According to r²SCAN+U, Y2Ru2O7 in #227 has a bulk modulus of 207 GPa. At the r2SCAN meta-GGA level, a (0001)-oriented Cu4SnP10 surface in #160 shows a surface energy of 0.73 J/m2. At the r²SCAN+rVV10 level, Na2AgAlP2 in #72 shows a volume of 19.3 Å³/atom. According to r²SCAN+U, BaMn2Fe4O11 in #194 has a shear modulus of 105 GPa and a Young's modulus of 268 GPa. At the r²SCAN+U level, Ca2CrNbO6 in #14 shows a density of 4.65 g/cm³ and an energy above competing phases of -25 meV/atom. According to r2SCAN meta-GGA, ordered RbMg0.5Zn0.5F3 in #225 has a hole self-trapping energy of 1.64 eV and a depth of the self-trapped hole's level of 3.57 eV. At the r2SCAN meta-GGA level, Cd6SnO8 in Fm-3m shows a net magnetic moment of 0.00 μB/atom. At the the study of a defect (r²SCAN+rVV10, against HSE06's band edges) level, S-site P (P_S) in Nd3NS3 in #62 shows a defect's formation energy in mid-gap, under the growth that favours it of 1.50 eV. At the r2SCAN meta-GGA level, Mg2HgTe3 in Cc shows an electronic permittivity by r2SCAN of 6.59. At the r²SCAN+rVV10 level, Ag3Hg2Ga3Te8 in #81 shows a volume of 31.3 Å³/atom. According to the study of doping limits (r²SCAN+rVV10, against HSE06's band edges), pyrite-type MgSe2 in Pa-3 has a n-type doping limit below the conduction-band bottom of 0.79 eV and a p-type doping limit above the valence-band top of -0.12 eV. At the r2SCAN meta-GGA level, La9Co2Pb3 in #164 shows a mean energy of a set of vacancies of 0.97 eV. At the r²SCAN+rVV10 level, Sr3In2P4 in #58 shows a volume of 26.6 Å³/atom. According to HSE06, on the structure from r²SCAN+U, orthorhombic perovskite CaVO3 has an electronic permittivity of 6.01. At the r²SCAN+U level, Mn2TiO4 in P4322 shows an energy of a vacancy of O in a face of 5.23 eV. At the r²SCAN+rVV10 level, KCuHfS3 in #63 shows a volume of 20.8 Å³/atom. At the r²SCAN+D4 level, TbBi2O4Br in #123 shows a bulk modulus of 77 GPa. At the r2SCAN meta-GGA level, Tl2(IO3)3 in #2 shows a bulk modulus of 30 GPa. According to the study of doping limits (r²SCAN, against HSE06's band edges), Sc6WO12 in #148 has a n-type doping limit below the conduction-band bottom of 0.66 eV and a p-type doping limit above the valence-band top of 1.83 eV. According to r2SCAN meta-GGA, Hf4Nb4C3N in #6 (non-spin-polarized) has a formation energy of -0.78 eV/atom. According to HSE06 hybrid DFT, BaBiO2(NO3) in #8 has a calculated band gap of 3.36 eV. At the r2SCAN meta-GGA level, a (101)-oriented Er2GaS surface in #63 shows an adsorption energy of whole CH4 in r2SCAN of -0.19 eV. According to rev-vdW-DF2, Sb2TeS2 in #160 has a volume of 26.8 Å³/atom. According to r2SCAN meta-GGA, a (101)-oriented Ag2AlBSe4 surface in #82 has a surface energy of 0.29 J/m2.